Calculated properties

Q: What does PBE+D3(BJ) give for PbGePAs (space group R3m) (same cell size and shape as PbSnPAs)?
A: The mean distance to the nearest neighbour is 2.488 Å and the mean distance from the Ge site to its 4 nearest neighbours is 2.527 Å.

Task: estimate the GGA-PBEsol result for scandium aluminate (ScAlO3) (space group R32) (same cell size and shape as InAlO3).
Answer: mean distance to the nearest neighbour 1.991 Å and mean distance from the Sc site to its 6 nearest neighbours 2.137 Å